Simulation summary

LAK on r2SCAN geometries gives a hydroxyl's O at interstitial H (charge -1; with two electrons trapped on metals) in indium zinc oxide (amorphous, 5 In per 1 Zn) (remark: such values missed their lab check; a learned potential made the glass; most sites may ionize in a larger cell; some sites aren't minima in HSE06; most sites include a lasting rearrangement of the glass; most sites are probably less stable than at charge +1) a size of the quadrupole coupling C_Q of ¹⁷O (mean over 29 sites) of 5.13 MHz, a size of the quadrupole coupling C_Q of ¹⁷O (lowest of 29 sites) of 1.79 MHz, a size of the quadrupole coupling C_Q of ¹⁷O (highest of 29 sites) of 7.04 MHz, a scatter (1σ) of the size of the quadrupole coupling C_Q of ¹⁷O (over 29 sites) of 1.33 MHz, a size of the quadrupole coupling C_Q of ¹⁷O (mean over the 7 sites where it's bonded to 2 In and 1 Zn) of 4.60 MHz and a size of the quadrupole coupling C_Q of ¹⁷O (mean over the 12 sites where it's bonded to 3 In) of 5.21 MHz.

r2SCAN on HSE06 geometries predicts that In on C's site in C [Fd-3m] (charge +1, spin 1, about C3v symmetry) has a net spin on all the C atoms of 1.87 electrons and a net spin on all the In atoms of 0.13 electrons.

DFT (PBEsol) gives wurtzite-type GaN with beryllium substituted on 25% and hafnium on 25% of the cation sites (stress-free, one Ga24Be12Hf12N48 SQS, most favourable unconstrained ferroelectric reversal path identified in a cell of 48 f.u.) (remark: not checked against measurements) a switching barrier of 61.8 meV per formula unit.

B2GP-PLYP-D3(BJ)//ωB97X-D3(BJ) predicts that the gas-phase dissociative electron attachment e⁻ + VCp(OH) → VCp⁻ + OH (remark: not checked against measurements; a ground state's spin is unsure) has a thermochemical threshold energy at 0 K of 5.08 eV.

DFT (r2SCAN) predicts that (10-10) cleavage with Mn replacing Al atoms at the fracture plane in Al1 N1 [P63mc] (wurtzite, 1.62 Mn atoms/nm² (1 per 4 primitive surface cells), charge-neutral supercell, cleaved across an interlayer spacing of 1.79 Å, both faces terminated by Al and N) (remark: on a k-mesh that may miss the band edges) has a calculated band gap (at a rigid opening of 0.25 Å) of 0.69 eV, a calculated band gap (at a rigid opening of 0.45 Å) of 0.74 eV, a calculated band gap (at a rigid opening of 0.65 Å) of 0.78 eV, a calculated band gap (at a rigid opening of 0.9 Å) of 0.81 eV, a calculated band gap (at a rigid opening of 1.4 Å) of 0.84 eV and a calculated band gap (at a rigid opening of 2.2 Å) of 0.82 eV.

TASK predicts that Al on Si's site with added H near the interface of nitrided SiO2 on the polar faces of 4H-SiC (interface 1 of nitrided SiO2 on Si-face 4H-SiC (0001), 0.5 Å into the 4H-SiC) (remark: one site in one model; its depth differs with its charge; the same calculation in HSE06 missed its lab check) has a transition level above valence band of 4H-SiC (0/-2) of 1.80 eV.

DFT (r2SCAN) predicts that an O atom (bonded to 4 In; 3.32 Å from the defect) at interstitial H (charge +1; as a hydroxyl; nearest metals In at 2.6 Å, In at 2.6 Å, In at 2.6 Å, In at 2.7 Å and In at 2.8 Å) in amorphous In2O3 (remark: such values missed their lab check; a learned potential made the glass) has a quadrupole coupling C_Q of ¹⁷O of 1.90 MHz and a field-gradient asymmetry η of 0.62.

DFT (r2SCAN) gives a Zn atom (bonded to 4 O; 3.52 Å from the defect) at an O vacancy holding two H (charge +2; as one H on metal and a hydroxyl; the missing O was bonded to 4 Zn; nearest metals Zn at 1.9 Å, Zn at 2.0 Å, Zn at 2.2 Å, Zn at 2.4 Å and Zn at 2.7 Å) in indium zinc oxide (amorphous, 1 In per 5 Zn) (remark: not checked against measurements; a learned potential made the glass; without the cell's charged background, about 0.2 eV higher per unit of positive charge; with the core hole its sign may differ) an initial-state Zn 1s binding-energy shift (relative to its element's mean in the defect-free film) of 0.16 eV and an initial-state Zn 1s binding-energy shift (relative to the same atom without the defect) of 0.20 eV.

LAK on r2SCAN geometries gives ZnTe (space group F-43m) doped with 5.6×10²⁰ cm⁻³ P occupying 3.12% of the Te sublattice (periodic dopant array, charge state q = 0, cell fixed to the undoped r2SCAN+rVV10 lattice, no SOC) (remark: not checked against measurements) a shift of the valence band edge on doping (aligned at the host's cores) of 0.044 eV, a spectral weight kept by the valence band edge of 98 %, a share of the valence band edge on P of 2.8 %, a shift of the conduction band edge on doping (aligned at the host's cores) of 0.008 eV, a spectral weight kept by the conduction band edge of 98 % and a share of the conduction band edge on P of 1.9 %.

DFT (r2SCAN) gives a Ga atom (neighbours O at 1.81, 1.84, 1.89 and 1.96 Å; nearest metal Zn at 2.78 Å; 2.93 Å from the defect) at interstitial H (charge +1; as a hydroxyl; nearest metals Ga at 2.4 Å, Zn at 2.5 Å, Zn at 2.6 Å, Zn at 2.8 Å and Ga at 2.9 Å) in gallium zinc oxide (amorphous, 1 Ga per 2 Zn) (remark: such values missed their lab check; a learned potential made the glass; includes a lasting rearrangement of the glass) a quadrupole coupling C_Q of ⁷¹Ga of 36.9 MHz and a field-gradient asymmetry η of 0.20.

DFT (r2SCAN) gives Ru [Fm-3m] (in shear on (111) along [-1-12], other stresses relaxed) a strain normal to the plane (at 1.4% shear strain) of 0.0 %, a strain normal to the plane (at 3.5% shear strain) of 0.1 % and a strain normal to the plane (at 7% shear strain) of 0.2 %.

PBEsol on r2SCAN geometries predicts that a lattice O atom given an initial recoil energy in Ga1 In1 O4 Zn1 (layered Ga/Zn-ordered phase, axes b < a < c, first shell 1 Ga and 3 In, N = 182, 0 K, initial velocity along [1 -0.25 -0.31], 65° from the nearest neighbour bond, O atom 4.5 Å along the track at 0.7 Å impact parameter, one trajectory, recoil energy 13.1 eV) (remark: not checked against measurements; may be off, as a trajectory didn't conserve energy well; may depend on the k-points and the cell's size) has a potential energy over the perfect crystal's (at the trajectory's highest frame) of 8.70 eV.

ωB97M-V/SMD//B3LYP-D4 gives In–N bond cleavage in InCl2(H2O)-NHIn(OH)2(H2O) (a cluster model of InN) by HF in aqueous solution (microsolvated by 3 extra waters, 1 mol/L etchant, metal binds the entering ligand first) (remark: this method missed its lab check; the change with temperature is unreliable; the metal has fewer neighbors than in many solids, so may react far more easily than its film; the metal may hold too few waters; ωB97M-V's barriers on metals are below measured ones; forms with a further bridge, which can be much lower, were left out) a Gibbs energy barrier at 80 °C (largest rise from the reactants or any minimum reached first) of 55.7 kJ/mol and a log10 of the Eyring rate per bond in s⁻¹ (80 °C, 1 mol/L of etchant) of 4.6.

DFT (r2SCAN) predicts that the 91 O atoms in amorphous In-Ga-Zn oxide (In:Ga:Zn = 2:1:2) (defect-free, quenched sample 5) (remark: not checked against measurements; a learned potential made the glass) has a mean initial-state O 1s binding-energy shift (of the 13 bonded to 2 In and 2 Zn, relative to the mean of all) of -0.03 eV, a mean initial-state O 1s binding-energy shift (of the 4 bonded to 3 In, relative to the mean of all) of -0.35 eV, a mean initial-state O 1s binding-energy shift (of the 7 bonded to 3 In and 1 Zn, relative to the mean of all) of 0.06 eV, a mean initial-state O 1s binding-energy shift (of the 3 bonded to 4 In, relative to the mean of all) of 0.12 eV, a mean initial-state O 1s binding-energy shift (of the 4 bonded to 1 In and 2 Ga, relative to the mean of all) of 0.32 eV and a mean initial-state O 1s binding-energy shift (of the 9 bonded to 1 In, 1 Ga and 1 Zn, relative to the mean of all) of -0.10 eV.

LAK on r2SCAN geometries predicts that an In atom (bonded to 6 O; 3.85 Å from the defect) at an O vacancy with two H 4.3 Å away (charge 0; as two H on metals; the missing O was bonded to 4 In; the metals nearest to the vacant site are In at 2.2 Å, In at 2.7 Å, In at 2.7 Å, In at 2.9 Å and Zn at 3.0 Å) in indium zinc oxide (amorphous, 1 In per 2 Zn) (remark: such values missed their lab check, which had only other elements; a learned potential made the glass; includes a lasting rearrangement of the glass) has a quadrupole coupling C_Q of ¹¹⁵In of 199 MHz.

r2SCAN+rVV10 predicts that a short-circuited metal-insulator-metal stack (metal: Mo(110), insulator: wurtzite Zn0.67Mg0.33O(0001)) (8 cation planes thick, ordered alloy with zigzag chains of the rarer cation, bcc Mo strained to fit the film, single domain, planes counted from the interface that the polarization points away from) (remark: not checked against measurements; the electrode is strained by up to 5.3%; an interface reacted) has an out-of-plane polar cation-anion offset in cation plane 1 of 0.83 Å, an out-of-plane polar cation-anion offset in cation plane 2 of 0.64 Å, an out-of-plane polar cation-anion offset in cation plane 3 of 0.63 Å, an out-of-plane polar cation-anion offset in cation plane 4 of 0.62 Å, an out-of-plane polar cation-anion offset in cation plane 5 of 0.62 Å and an out-of-plane polar cation-anion offset in cation plane 6 of 0.61 Å.